Simulation summary

Within r2SCAN + harmonic transition-state theory, a near-interface Si dangling-bond defect backed by one N and two C at nitrided SiO2 on 4H-SiC(11-20) (0.6 Å into the 4H-SiC from interface 1, total charge 0, reaction: Si-H + H′2 → Si-H′ + HH′) (remark: one path at one site in one model; an end point may not be fully relaxed; only H's modes are counted; no tunnelling; the same calculation in HSE06 missed its lab check) is found to have a hydrogen/deuterium rate ratio of the forward reaction at 125 °C of 2.4, a hydrogen/deuterium rate ratio of the forward reaction at 400 °C of 2.2, a kH/kD for the reverse reaction at 125 °C of 2.7 and a kH/kD for the reverse reaction at 400 °C of 2.2.
Within r2SCAN + harmonic transition-state theory, a regular near-interface Si-Si bond in a nitrided-SiO2/Si(001) stack (1.2 Å into the Si from interface 1, total charge 0, reaction: Si-Si + H2 → Si-H + H-Si) (remark: one path at one site in one model; only H's modes are counted; no tunnelling; not checked against measurements) is found to have a hydrogen/deuterium rate ratio of the forward reaction at 125 °C of 2.6, a hydrogen/deuterium rate ratio of the forward reaction at 400 °C of 2.3, a kH/kD for the reverse reaction at 125 °C of 2.6 and a kH/kD for the reverse reaction at 400 °C of 1.9.
Within r2SCAN + harmonic transition-state theory, defect-free O site near the all-amorphous interface of HfO2 on InGaZnO4 (5.7 Å into the amorphous HfO2 from interface 1, total charge +1, reaction: O-H → H on another O, sought towards the channel's middle) (remark: one path at one site in one model; an end point may not be fully relaxed; only H's modes are counted; no tunnelling; not checked against measurements) is found to have a hydrogen/deuterium rate ratio of the forward reaction at 125 °C of 3.8, a hydrogen/deuterium rate ratio of the forward reaction at 400 °C of 2.3, a kH/kD for the reverse reaction at 125 °C of 3.8 and a kH/kD for the reverse reaction at 400 °C of 2.4.
Within r2SCAN + harmonic transition-state theory, an O vacancy near the interface of amorphous HfO2 on amorphous InGaZn4O7 (5.5 Å into the amorphous HfO2 from interface 2, total charge +1, reaction: H in the O vacancy → the vacancy + H on a nearby anion) (remark: one path at one site in one model; may include a change elsewhere in the stack; only H's modes are counted; no tunnelling; not checked against measurements) is found to have a hydrogen/deuterium rate ratio of the forward reaction at 125 °C of 1.6 and a hydrogen/deuterium rate ratio of the forward reaction at 400 °C of 1.4.
an O dangling bond (backed by one Si) near the interface of SiO2 on Si0.75Ge0.25(001) strained to Si (5.3 Å into the amorphous SiO2 from interface 1, total charge 0, reaction: O-H + H′2 → O-H′ + HH′) was studied in r2SCAN + harmonic transition-state theory (remark: one path at one site in one model; the reactants have a lower arrangement; only H's modes are counted; no tunnelling; the same calculation in HSE06 missed its lab check), where its hydrogen/deuterium rate ratio of the forward reaction at 125 °C equals 3.2 and its hydrogen/deuterium rate ratio of the forward reaction at 400 °C equals 2.6.
a Si dangling bond (backed by two Ge and one O) near the interface of HfO2/SiO2 on Si0.75Ge0.25(001) strained to Si (0.4 Å into the Si0.75Ge0.25 from interface 4, the lower (001) face of Si0.75Ge0.25 against SiO2, total charge 0, reaction: Si-H + H2O → Si-OH + H2) was studied in r2SCAN + harmonic transition-state theory (remark: one path at one site in one model; only H's modes are counted; no tunnelling; not checked against measurements), where its hydrogen/deuterium rate ratio of the forward reaction at 125 °C equals 4.0 and its hydrogen/deuterium rate ratio of the forward reaction at 400 °C equals 2.5.
Within r2SCAN + harmonic transition-state theory, near-interfacial V_O in an amorphous Al2O3/InGa3Zn2O8 bilayer, both layers amorphous (0.3 Å into the amorphous InGa3Zn2O8 from interface 1, total charge 0, reaction: the O vacancy + H2 → 2 H on its cations) (remark: one path at one site in one model; only H's modes are counted; no tunnelling; not checked against measurements) is found to have a hydrogen/deuterium rate ratio of the forward reaction at 125 °C of 3.3 and a hydrogen/deuterium rate ratio of the forward reaction at 400 °C of 2.5.
near-interfacial V_O in an amorphous SiO2/InGaZnO4 bilayer, both layers amorphous (5.5 Å into the amorphous SiO2 from interface 1, total charge 0, reaction: Si-Si + H2 → Si-H + H-Si) was studied in r2SCAN + harmonic transition-state theory (remark: one path at one site in one model; may include a change elsewhere in the stack; only H's modes are counted; no tunnelling; not checked against measurements), where its hydrogen/deuterium rate ratio of the forward reaction at 125 °C equals 1.6, its hydrogen/deuterium rate ratio of the forward reaction at 400 °C equals 1.8, its kH/kD for the reverse reaction at 125 °C equals 2.6 and its kH/kD for the reverse reaction at 400 °C equals 1.9.
Within r2SCAN + harmonic transition-state theory, a trivalent silicon defect bonded to two Si atoms and one O atom near the interface of Al-doped HfO2/SiO2 on Si(001) (0.5 Å into the Si from interface 1, the upper (001) face of Si against SiO2, total charge 0, reaction: Si• + H2 → Si-H + H) (remark: one path at one site in one model; only H's modes are counted; no tunnelling; the same calculation in HSE06 missed its lab check) is found to have a hydrogen/deuterium rate ratio of the forward reaction at 125 °C of 4.2 and a hydrogen/deuterium rate ratio of the forward reaction at 400 °C of 2.7.
Within r2SCAN + harmonic transition-state theory, a Si dangling bond (backed by three Si, a centre of the Pb family) near the interface of Si(001) surface covered with Si2N2O (0.8 Å into the Si from interface 1, total charge +1, reaction: Si-H + H on an anion → bare Si + H2) (remark: one path at one site in one model; only H's modes are counted; no tunnelling; the same calculation in HSE06 missed its lab check) is found to have a hydrogen/deuterium rate ratio of the forward reaction at 125 °C of 3.9, a hydrogen/deuterium rate ratio of the forward reaction at 400 °C of 2.4, a kH/kD for the reverse reaction at 125 °C of 2.2 and a kH/kD for the reverse reaction at 400 °C of 2.1.